DFT results

| Formula | System | Theory | Remark | Result |
|---|---|---|---|---|
| Mo(110) (clean surface) | C atom (bonded to H and 2 C, and to Mo of the surface) of intact adsorbed RuCp2, 0.89 nm⁻² coverage | PBEsol ΔSCF on r2SCAN+rVV10 geometries | its lab check passed, but had no case like this; partly dissociated, with a bond stretched by over 18% | core-level C 1s binding energy (from the Fermi level, calibrated to one measured line) 284.03 eV |
| Co(0001) (clean surface) | C atom (in C2H5Zn; bonded to 2 H, C and Zn) of the adsorbed product of the step ZnEt2 → ZnEt* + Et*, 1.19 nm⁻² coverage | RPBE ΔSCF on r2SCAN+rVV10 geometries | its lab check passed, but had no case like this; the product may have lower forms; the hole is probably overscreened in this small cell | core-level C 1s binding energy (from the Fermi level, calibrated to one measured line) 283.37 eV |
| a-HfO2 (6.7 F/nm²) | C atom (bonded to 2 H, C and Al; C-C 1.54 Å, C-Al 1.96 Å) of intact adsorbed AlEt3, 0.84 nm⁻² coverage | PBEsol ΔSCF on r2SCAN+rVV10 geometries | its lab check passed, but had no case like this; one small patch, and a learned potential made the glass; the surface is metastable, as it has a lower form | core-level C 1s binding energy (from the vacuum level of the adsorbate-free surface, calibrated to one measured line) 288.60 eV |
| Cu(100) (clean surface) | C atom (in CH3; bonded to 3 H, and to 2 Cu of the surface; one of 2 alike) of reacted InMe3 (split into CH3In (on Cu) and 2 × CH3 (on Cu)), 0.99 nm⁻² coverage | PBEsol ΔSCF on r2SCAN+rVV10 geometries | its lab check passed, but had no case like this; other products may be lower | core-level C 1s binding energy (from the Fermi level, calibrated to one measured line) 283.59 eV |
| α-cristobalite SiO2(101) surface with 4.9 single silanol groups per nm² | C atom (in C4H11O2Si; bonded to 2 H, O and C; one of 2 alike) of the adsorbed product of the step O-Si(OEt)3* → O-SiH(OEt)2* + MeCH=O (earlier: Si(OEt)4 binds at O-H and loses OEt as EtOH), 0.61 nm⁻² coverage | PBEsol ΔSCF on r2SCAN+rVV10 geometries | its lab check passed, but had no case like this; the product may have lower forms | core-level C 1s binding energy (from the vacuum level of the adsorbate-free surface, calibrated to one measured line) 292.31 eV |
| Ru(0001) with one fcc-bound H atom per top-layer Ru atom | C atom (bonded to 3 H and C; one of 2 alike) of intact adsorbed SiH3(NEt2), 0.99 nm⁻² coverage | RPBE ΔSCF on r2SCAN+rVV10 geometries | its lab check passed, but had no case like this; the hole is probably overscreened in this small cell | core-level C 1s binding energy (from the Fermi level, calibrated to one measured line) 284.87 eV |
| GaN(10-10), with one OH on each top Ga and one H on each top N | C atom (in C3H9Si; bonded to 3 H and Si; one of 3 alike) of reacted SiMe3Cl (split into C3H10OSi (with OH from the slab, with no bond to the surface) and Cl (on Ga)), coverage 1.01 per nm² | r2SCAN ΔSCF on r2SCAN+rVV10 geometries | its lab check passed, but had no case like this; other products may be lower | core-level C 1s binding energy (from the vacuum level of the adsorbate-free surface, calibrated to one measured line) 288.77 eV |
| bare AlN (10-10) substrate | C atom (bonded to O and W, and to N of the surface; C-O 1.33 Å, C-W 2.22 Å, C-surface N 1.35 Å) of intact adsorbed W(CO)6, 1.08 nm⁻² coverage | r2SCAN ΔSCF on r2SCAN+rVV10 geometries | its lab check passed, but had no case like this; at best metastable, as a reacted form is lower; a bond of the surface opens; less sure, as electrons probably drifted into a level that the hole pulls down | core-level C 1s binding energy (from the vacuum level of the adsorbate-free surface, calibrated to one measured line) 290.90 eV |